First-principles data

DFT (PBE) gives the Zr2TiNbN4 (010) surface (C2/m, no. 12) (4.7-Å-thick slab) a surface energy per unit area of 2.52 J/m².
DFT (PBE) gives the zinc-blende AlP (110) surface (11.7-Å-thick slab) a surface energy per unit area of 0.90 J/m².
WC gives the PtNiSi2 (110) surface (P4mm, no. 99) (9.2-Å-thick slab) (remark: doubtful: it includes the strain energy of another functional's geometry) a surface energy per unit area of 1.03 J/m².
MEAM (force field) predicts that the MoPt (100) surface (Pmma, no. 51) (6.7-Å-thick slab) has a surface energy per unit area of 2.29 J/m².
SevenNet-l3i5 (machine-learned potential) predicts that the Ga2CO (11-20) surface (R3m, no. 160) (9.9-Å-thick slab) has a surface energy per unit area of 1.14 J/m².
DFT (PBEsol) gives the Hf4ZrC5 (100) surface (C2/m, no. 12) (14.1-Å-thick slab) a surface energy per unit area of 4.23 J/m².
MACE-MPA-0 (machine-learned potential) predicts that the (0001) facet of corundum (Al2O3) (4.4-Å-thick slab) has a surface energy per unit area of 1.70 J/m². When Al2O3 (R-3c) is measured, the mean surface energy is 1 J/m² (from equilibrium with liquid nickel, sessile drop).
DFT (PBE) gives the (001) surface of GaAlS3 (C2/m) (6.9 Å film) a surface energy per unit area of 0.54 J/m².
EAM (force field) gives the tetragonal CuZr2 (001) surface (11.0-Å-thick slab) a surface energy per unit area of 1.30 J/m².
DFT (PBEsol) predicts that the (0001) surface of Lu (P63/mmc) (16.1 Å film) has a surface energy per unit area of 1.29 J/m².
DFT (PBEsol) predicts that the KHgSb (11-20) surface (P63/mmc, no. 194) (9.6-Å-thick slab) has a surface energy per unit area of 0.37 J/m².
MS2 gives the (110) surface of AlSb (F-43m) (6.6 Å film) (remark: doubtful: it includes the strain energy of another functional's geometry) a surface energy per unit area of 0.72 J/m².
MACE-MPA-0+D3(BJ) (machine-learned potential) gives the NaLi2H3 (10-10) surface (P-3m1, no. 164) (10.5-Å-thick slab) a surface energy per unit area of 1.03 J/m².
PET-OMAD-S (machine-learned potential) gives the gray As (11-20) surface (R-3m, no. 166) (5.7-Å-thick slab) a surface energy per unit area of 0.71 J/m².
r2SCAN+rVV10 predicts that the (001) surface of LaMnSi2 (Cmcm) (8.0 Å film) (remark: doubtful: it includes the strain energy of another functional's geometry) has a surface energy per unit area of 1.51 J/m².
DFT-LDA gives the (001) surface of WCr2Si6 (C222) (6.4 Å film) (remark: doubtful: it includes the strain energy of another functional's geometry) a surface energy per unit area of 2.26 J/m².
DFT-LDA gives the RuRh (100) surface (C2, no. 5) (12.6-Å-thick slab) (remark: doubtful: it includes the strain energy of another functional's geometry) a surface energy per unit area of 3.37 J/m².
DFT (PBEsol) predicts that the (101) surface of Hf2Ge (I4/mcm) (8.2 Å film) has a surface energy per unit area of 2.20 J/m².
MACE-MPA-0 (machine-learned potential) predicts that the HfSnO4 (100) surface (C2/m, no. 12) (10.5-Å-thick slab) has a surface energy per unit area of 1.26 J/m².
MACE-MPA-0 (machine-learned potential) predicts that the wolframite-type InNbO4 (001) surface (7.7-Å-thick slab) has a surface energy per unit area of 1.11 J/m².
PET-MAD-S 1.6 (machine-learned potential) gives the (110) surface of L10 AuCu (P4/mmm) (4.0 Å film) a surface energy per unit area of 1.29 J/m².
r2SCAN meta-GGA gives the (110) surface of TiZrCN (P4/mmm) (4.5 Å film) a surface energy per unit area of 1.47 J/m².
DFT (PBEsol) predicts that the beta-CsCrCl3 (010) surface (14.2-Å-thick slab) (remark: not the ground state) has a surface energy per unit area of 0.16 J/m².
DFT (PBEsol) gives the ZrTiCoSi2 (100) surface (I-4m2, no. 119) (7.6-Å-thick slab) (remark: doubtful: it includes the strain energy of another functional's geometry) a surface energy per unit area of 2.00 J/m².
PET-OMat-S (machine-learned potential) predicts that the (101) surface of CoSn2 (I4/mcm) (6.1 Å film) has a surface energy per unit area of 0.73 J/m².
DFT (PBE) predicts that the (110) surface of InAl4 (I4/mmm) (6.3 Å film) has a surface energy per unit area of 0.65 J/m².
r2SCAN meta-GGA predicts that the FeB-type TiSi (010) surface (9.1-Å-thick slab) has a surface energy per unit area of 2.00 J/m².
PW91 predicts that the (100) surface of HfO2 (Pca21) (10.4 Å film) (remark: doubtful: it includes the strain energy of another functional's geometry) has a surface energy per unit area of 1.28 J/m².
DFT (PBEsol) gives the Ni3Ga4 (001) surface (C2/m, no. 12) (9.1-Å-thick slab) a surface energy per unit area of 1.34 J/m².
DFT-LDA gives the (010) surface of MgZn3O4 (Amm2) (7.9 Å film) (remark: doubtful: it includes the strain energy of another functional's geometry) a surface energy per unit area of 2.93 J/m².
PET-OMAD-S (machine-learned potential) predicts that the (001) surface of HfMo2Si6 (C222) (19.5 Å film) has a surface energy per unit area of 2.00 J/m².
PET-OMat-S (machine-learned potential) predicts that the hexagonal FeGe (10-10) surface (11.3-Å-thick slab) has a surface energy per unit area of 1.25 J/m².